First-principles data

| Compound | Space group | Functional | Result |
|---|---|---|---|
| indium aluminum germanide (InAl2Ge2) | P-3m1 | r²SCAN | minimum Al–Ge interatomic distance 2.56 Å; minimum In–Ge interatomic distance 3.00 Å |
| Au3Zn2Sn2 intermetallic | C2/m | r²SCAN | minimum Au–Zn interatomic distance 2.66 Å; minimum Au–Sn interatomic distance 2.82 Å |
| ordered BaTe0.5Se0.5 | P4/mmm | r2SCAN+rVV10 | minimum Ba–Se interatomic distance 3.41 Å; minimum Ba–Te interatomic distance 3.41 Å |
| ordered LaGa0.5Al0.5 | P21/m | r²SCAN | minimum Ga–Al interatomic distance 2.62 Å; minimum La–Ga interatomic distance 3.26 Å |
| lanthanum silicide (LaSi10) | P63/mmc | r²SCAN | ε_2^inter(0.5 eV) 94; ε_2^inter(0.75 eV) 67; ε_2^inter(1 eV) 41; ε_2^inter(1.25 eV) 44; ε_2^inter(1.5 eV) 44; ε_2^inter(2 eV) 41 |
| Hf6PdSe2 | P-62m | r²SCAN | occupation n_5d per Hf atom 3.1; mean energy of the filled hafnium 5d states measured from the Fermi level -2.30 eV; occupation n_4d per Pd atom 9.0; mean energy of the filled palladium 4d states measured from the Fermi level -4.76 eV; occupation n_4p per Se atom 4.3; mean energy of the filled selenium 4p states measured from the Fermi level -6.03 eV |
| sodium silver plutonium chloride (NaAgPuCl6) | P-31c | r2SCAN+U | centre of gravity of the occupied Cl 3p states with respect to the top of the valence band -2.10 eV |
| Mg2Ir2In intermetallic | P4/mbm | r²SCAN | DOS at the Fermi level (SOC included) 0.22 per eV per atom |
| thallium calcium iodide (TlCaI3) | Cmcm | r2SCAN+rVV10 | thallium electric field gradient (V_zz) 5.20 ×10²¹ V/m²; (V_xx − V_yy)/V_zz at the Tl site 0.00; calcium electric field gradient (V_zz) 0.30 ×10²¹ V/m²; (V_xx − V_yy)/V_zz at the Ca site 0.17; magnitude of the Ca quadrupole coupling constant 0.297 MHz; highest Ca NQR frequency 0.063 MHz |
| BaNi9As5 | P63/mmc | r²SCAN | barium electric field gradient (V_zz) -0.97 ×10²¹ V/m²; (V_xx − V_yy)/V_zz at the Ba site 0.00; magnitude of the Ba quadrupole coupling constant 5.56 MHz; highest Ba NQR frequency 2.78 MHz |
| Ta3Al5La2Sr6O24 | R-3m | r2SCAN + spin-orbit coupling | spin-splitting energy ΔE (VB) 0.00 meV; valence-band spin-splitting constant 0.00 eV Å; conduction-electron spin splitting 0.00 meV; spin-splitting coefficient α_CB 0.00 eV Å |
| MnSb2O6Se | C2/c | r2SCAN+U | average partial charge on manganese by Bader partitioning 1.56 e; average partial charge on antimony by Bader partitioning 1.94 e; average partial charge on oxygen by Bader partitioning -1.24 e; average partial charge on selenium by Bader partitioning 1.99 e |